Computed values

Rb2LiRhCl6 (P-3m1)
functional: HSE06@PBE
computed energy gap: 3.4 eV

AlGaBN3 (P3m1, No. 156)
functional: r2SCAN meta-GGA
computed energy gap: 3.6 eV

gamma-Ge3N4 (Fd-3m, No. 227)
functional: GLLB-SC
computed energy gap: 3.0 eV

CoPtGeSi (Pmc21, No. 26), -1.5% uniaxial strain along [100]
functional: DFT (PBE)
computed energy gap: 0.0 eV